GAM gives In2Si2O7 (Fd-3m, no. 227) (under biaxial strain of +2% in the (001) plane, other dimensions fixed) an E_strain of 11.19 meV atom⁻¹ and a mean in-plane stress σ∥ (positive = tensile) of 9.420 GPa.

PET-OMat-S (machine-learned potential) predicts that Ag4CuNiSn2 (Pm, no. 6) (uniaxial strain ∥ [100]: +0.5%) has an E_strain of 0.049 meV atom⁻¹ and a uniaxial stress (tension positive) of 0.168 GPa.

DFT-LDA predicts that SnMg2F6 (P-62m, no. 189) (uniaxial strain ∥ [0001]: -1%) has an E_strain of 0.460 meV atom⁻¹ and a uniaxial stress (tension positive) of -0.806 GPa.

HSE06 hybrid DFT gives Zr5Ru4In (P4/mmm, no. 123) (uniaxial strain ∥ [100]: -1.2%) an E_strain of 2.605 meV atom⁻¹ and a uniaxial stress (tension positive) of -3.489 GPa.

TM gives alpha-TeO2 (P41212) (+2% uniaxial strain along [001]) an E_strain of 1.479 meV atom⁻¹ and a uniaxial stress (tension positive) of 1.784 GPa.

MACE-MPA-0 (machine-learned potential) predicts that Ta4Ga3Al (Pmm2, no. 25) (uniaxial strain ∥ [001]: +0.5%) has an E_strain of 0.220 meV atom⁻¹ and a uniaxial stress (tension positive) of 0.859 GPa.

rVV10 predicts that CH3F2NOS (P-1, no. 2) (under biaxial strain of +2% in the (100) plane, other dimensions fixed) has an E_strain of 0.670 meV atom⁻¹ and a mean in-plane stress σ∥ (positive = tensile) of 0.446 GPa.

MEAM (force field) gives L10 FePt (under +3% shear between [110] and [001]) an E_strain of 4.001 meV atom⁻¹ and a shear stress σs of 3.209 GPa.

r2SCAN meta-GGA gives AgCu2Al (Pm, no. 6) (+2.4% axial strain along [010] at fixed cross-section) (remark: doubtful) an E_strain of 4.234 meV atom⁻¹.

PET-OMAD-S (machine-learned potential) gives Ba3Be3As2PH3 (R3, no. 146) (+0.8% isotropic strain within the (10-10) plane) an E_strain of 0.844 meV atom⁻¹ and a mean in-plane stress σ∥ (positive = tensile) of 0.945 GPa.

GGA-PBEsol predicts that Ca2H3Br (P-3m1, no. 164) (+1.6% axial strain along [0001] at fixed cross-section) has an E_strain of 0.982 meV atom⁻¹ and a uniaxial stress (tension positive) of 1.347 GPa.

PET-OMat-S (machine-learned potential) predicts that LaMnSbO6 (P312, no. 149) (-2% isotropic strain within the (0001) plane) has an E_strain of 9.208 meV atom⁻¹ and a mean in-plane stress σ∥ (positive = tensile) of -5.523 GPa.

SevenNet-l3i5 (machine-learned potential) predicts that EuCo4P3 (P4/mmm) (-2% biaxial strain in the (001) plane) has an E_strain of 7.295 meV atom⁻¹ and a mean in-plane stress σ∥ (positive = tensile) of -4.220 GPa.

PET-OMAD-S (machine-learned potential) predicts that Ti4ZnRh (P4/nmm, no. 129) (uniaxial strain ∥ [110]: +0.75%) has an E_strain of 0.329 meV atom⁻¹ and a uniaxial stress (tension positive) of 0.926 GPa.

PET-MAD-S 1.6 (machine-learned potential) predicts that Ruddlesden–Popper Li2SrNb2O7 (I4/mmm, no. 139) (+1% isotropic strain within the (001) plane) has an E_strain of 2.309 meV atom⁻¹ and a mean in-plane stress σ∥ (positive = tensile) of 3.132 GPa.

PET-OMAD-S+D3(BJ) (machine-learned potential) predicts that BeZn2Se2Te (P3m1) (+1.5% biaxial strain in the (10-10) plane) has an E_strain of 3.605 meV atom⁻¹ and a mean in-plane stress σ∥ (positive = tensile) of 1.755 GPa.

GGA-PBEsol predicts that Mo15Sn2Se19 (R-3c, no. 167) (-2% isotropic strain within the (0001) plane) has an E_strain of 3.703 meV atom⁻¹ and a mean in-plane stress σ∥ (positive = tensile) of -1.408 GPa.

GGA-PBEsol gives In5As3S3 (Pmm2, no. 25) (+3.6% isotropic strain within the (010) plane) an E_strain of 16.00 meV atom⁻¹ and a mean in-plane stress σ∥ (positive = tensile) of 2.558 GPa.

MACE-MPA-0 (machine-learned potential) predicts that PbGeTe6 (P4/mmm, no. 123) (+1.6% isotropic strain within the (110) plane) has an E_strain of 3.248 meV atom⁻¹ and a mean in-plane stress σ∥ (positive = tensile) of 0.997 GPa.

r2SCAN meta-GGA gives In2PAs (Pm, no. 6) (+0.5% isotropic strain within the (100) plane) an E_strain of 0.482 meV atom⁻¹ and a mean in-plane stress σ∥ (positive = tensile) of 0.594 GPa.

MACE-MPA-0 (machine-learned potential) gives Y6In3O2 (I4/mmm, no. 139) (+0.8% isotropic strain within the (001) plane) an E_strain of 1.132 meV atom⁻¹ and a mean in-plane stress σ∥ (positive = tensile) of 0.906 GPa.

GGA-PBEsol predicts that In2Al4As5Bi (P3m1, no. 156) (under biaxial strain of -2.25% in the (0001) plane, other dimensions fixed) has an E_strain of 12.58 meV atom⁻¹ and a mean in-plane stress σ∥ (positive = tensile) of -3.603 GPa.

PET-MAD-S 1.6 (machine-learned potential) predicts that IrCu5 (R32, no. 155) (-1.5% isotropic strain within the (10-10) plane) has an E_strain of 4.840 meV atom⁻¹ and a mean in-plane stress σ∥ (positive = tensile) of -4.261 GPa.

r2SCAN meta-GGA predicts that Co2Ag2Ir3 (Cm) (-0.8% biaxial strain in the (001) plane) (remark: doubtful) has an E_strain of 1.380 meV atom⁻¹ and a mean in-plane stress σ∥ (positive = tensile) of -2.159 GPa.